Simulation summary

first activated complex formed when an aqueous HF2⁻ ion breaks the molybdenum–oxygen bond of the MoO3 model compound MoO2(OH)-OMoO2OH, 1 further explicit water, etchant at 1 mol/L, a path on which the metal first binds the new group; at this point: Mo-F forms and H transfer by ωB97M-V/SMD//B3LYP-D4 => Mo(central)–O(leaving) Wiberg index 0.77, charge of the central Mo in Knizia's intrinsic atomic orbital scheme 1.93 e, leaving O atom charge (IAO) -0.83 e, Wiberg bond index of the forming Mo–F bond 0.13
the intermediate in the aqueous cleavage of the Mo-O bond of MoO2(OH)-OMoO2OH (a cluster model of MoO3) by H3PO4, 3 further explicit waters, etchant at 1 mol/L, a path on which the metal first binds the new group; at this point: with the bond whole and a new group other than water on the metal by ωB97M-V/SMD//B3LYP-D4 => Mo(central)–O(leaving) Wiberg index 0.80